We ran HSE06 with spin-orbit coupling where it matters, at 300 K on ZnTiN2 (I-42d) (carriers: electrons) and found that its m*_DOS,e (HSE06) is 0.68 m_e.
When Mg2SnGeP4 (I-4) (carriers: electrons) is calculated with HSE06 with spin-orbit coupling where it matters, at 300 K, the m*_DOS,e (HSE06) is 0.63 m_e.
When Cu10In4Ga5AlS20 (I-4) (carriers: electrons) is calculated with HSE06 with spin-orbit coupling where it matters, at 300 K, the m*_DOS,e (HSE06) is 0.19 m_e.
When chalcopyrite MgGeAs2 (carriers: electrons) is calculated with HSE06 with spin-orbit coupling where it matters, at 300 K, the m*_DOS,e (HSE06) is 0.11 m_e.